Computed values

Formula & System & Theory & Remark & Result \\
\hline
β-trisilicon tetranitride & complex of C substituting for N and Ti substituting for Si (C_N–Ti_Si), q = -1, 3-fold coordinated N site, host N–Si bond lengths 1.73–1.74 Å & r²SCAN & such values missed their lab check & N 1s core-electron binding energy shift ΔCEBE referenced to defect-free bulk (initial-state model, mean of 2 atoms at a distance of 3.5 Å from the defect centre) -0.60 eV; N 1s core-electron binding energy shift ΔCEBE referenced to defect-free bulk (initial-state model, mean of 2 atoms at a distance of 3.6 Å from the defect centre) -0.59 eV; initial-state N 1s core-level shift ΔE_B with respect to the perfect crystal for the atom at 3.9 Å from the defect centre -0.21 eV \\
wurtzite gallium mononitride & complex of Ge substituting for Ga and a native N interstitial (Ge_Ga–Nᵢ), in the q = 0 charge state & r²SCAN & such values missed their lab check & initial-state N 1s core-level shift ΔE_B with respect to the perfect crystal for the atom at 3.9 Å from the defect centre -0.02 eV; N 1s core-electron binding energy shift ΔCEBE referenced to defect-free bulk (initial-state model, mean of 2 atoms at a distance of 4.0 Å from the defect centre) -0.40 eV; initial-state N 1s core-level shift ΔE_B with respect to the perfect crystal for the atom at 4.4 Å from the defect centre 0.13 eV \\
2H-aluminium nitride & As substituting for Al (As_Al), in the q = -2 charge state & r²SCAN & such values missed their lab check & N 1s core-electron binding energy shift ΔCEBE referenced to defect-free bulk (initial-state model, mean of 2 atoms at a distance of 2.0 Å from the defect centre) -0.76 eV; initial-state N 1s core-level shift ΔE_B with respect to the perfect crystal for the atom at 2.5 Å from the defect centre -1.79 eV; initial-state N 1s core-level shift ΔE_B with respect to the perfect crystal for the atom at 2.9 Å from the defect centre -2.71 eV; initial-state N 1s core-level shift ΔE_B with respect to the perfect crystal for the atom at 3.2 Å from the defect centre -0.78 eV; initial-state N 1s core-level shift ΔE_B with respect to the perfect crystal for the atom at 3.3 Å from the defect centre -0.79 eV; N 1s core-electron binding energy shift ΔCEBE referenced to defect-free bulk (initial-state model, mean of 2 atoms at a distance of 4.6 Å from the defect centre) -1.12 eV \\